compound	space group	system	method	remark	result
Au7Ge	Fm-3m	-	HSE06	-	energy of formation 0.07 eV per atom
Cu2ZnSiS4	Pc	-4.5% biaxial strain in the (001) plane, other dimensions held	r²SCAN	doubtful	mean electron mass 0.42 electron masses
K4Ta3NbO12	Im-3m	(111) plane strained biaxially by -2%	HSE06	-	volume 12.4 Å³ per atom
AgIn2LaBi2	P-3m1	lattice parameters set to AgLi2LaBi2 values	r²SCAN	-	density of states within about 0.2 eV of the Fermi level 0.552 states/eV per atom